crystal  space group  case  experimental value  functional  remark  result
NbAlMo(11-20) slab  P3m1, #156  film thickness 11.3 Å  -  DFT-PBEsol  -  average distance from each atom to its closest neighbor 2.651 Å; geometric slab thickness excluding atomic radii 9.035 Å; closest atom–atom distance 2.568 Å
VMoN2  P3m1, #156  -  -  DFT-PBEsol  -  cell parameter a 2.782 Å; unit-cell parameter c 10.91 Å
fcc cobalt  -  -  saturation moment per atom 1.7 μB (fcc, approximate value)  DFT-PBE  -  net spin moment 1.59 μ_B/atom
Cd2Hg3Se2Te3  Cm, #8  -  -  Stillinger-Weber (force field)  -  compression modulus 46 GPa
zinc sulphide (ZnS)  Cm, #8  -  ZnS (zincblende, F-43m): band gap 3.8 eV (direct)  DFT-PBE  -  computed widest gap in the density of states around EF 2.041 eV; computed energy gap between occupied and unoccupied states 2.041 eV
MnNiP  P-62m, #189  Se-for-P substitution (next to 3 Mn and 6 Ni), 16.7% Se doping  -  DFT-PBEsol  -  cell parameter a 5.827 Å; unit-cell parameter c 3.439 Å; average nearest-neighbor distance at the 9-coordinate dopant site 2.353 Å; relative change in volume per atom 2.625 %
PbSi3C4  P3m1  Ga substituting for Pb, 1 in 4  -  r2SCAN+rVV10  doubtful  substitution energy -3.41 eV
Ta2WNb3C3N3  P31m, #157  -  -  rev-vdW-DF2  -  V/N 10.7 Å³/atom
Al2BN3  Cmc21  (100) surface, 4.5 Å film  -  r2SCAN+D4  -  E_vac − E_VBM 4.63 eV
Sn3ZnO4  Pmm2  -  -  r2SCAN+D3(BJ)  -  cell parameter a 3.781 Å; b-axis length 7.614 Å; unit-cell parameter c 4.731 Å; density 5.919 g cm⁻³; average distance from each atom to its closest neighbor 2.096 Å; mean spacing of neighbouring layers 4.731 Å
ZrTi3Si4  Cmc2_1, #36  Al-for-Si substitution (site 3 of 3), site fraction 1/16  -  DFT-PBE  -  cell parameter a 7.396 Å; b-axis length 10.23 Å; unit-cell parameter c 6.695 Å; average nearest-neighbor distance at the 9-coordinate dopant site 2.656 Å; relative change in volume per atom 0.800 %
SnSi2Ge3  P3m1, #156  -  -  LAK  -  average DOS within approximately ±0.4 eV of the Fermi level 0.033 states/eV per atom